1. tetragonal MgTl2SiTe4(100) surface [I-42m], slab thickness = 16.7 Å: r2SCAN+SOC ionization potential 5.60 eV
2. trigonal BaGaGeH(11-20) surface [P3m1], slab thickness = 6.5 Å: DFT (LDA) electron affinity 3.56 eV
3. Cd3Zn3S4Te2 [P3m1], neutral S vacancy (site 2 of 4), 36-atom cell: DFT-r2SCAN theoretical widest gap near the Fermi level 0.783 eV, theoretical gap between filled and empty levels 0.783 eV
4. cubic ScAu2Zn [Fm-3m], substitutional Nb impurity at the Sc site (Nb_Sc), 12.5% Nb-doped: DFT-r2SCAN density of states within about 0.4 eV of the Fermi level 0.450 states/eV per atom
5. monoclinic Ga4SeSTe4 [Cm]: DFT-PBEsol volume 28.4 Å³ per atom
6. Cu3Ge [I4/mmm], (100) surface, 14.7 Å film: DFT-r2SCAN (remark: doubtful) density of states within about 0.2 eV of the Fermi level 0.355 states/eV per atom
7. SrSiO3 [Pm-3m], Mo substituting for Si, 1 in 8: DFT-HSE06 (remark: doubtful: differences from other cells or methods may come from unequal k-meshes, smearings or other settings) largest spin moment on one atom 1.599 μB
8. monoclinic Zr3N2 [C2/m]: DFT-r2SCAN density of states within about 0.4 eV of the Fermi level 0.419 states/eV per atom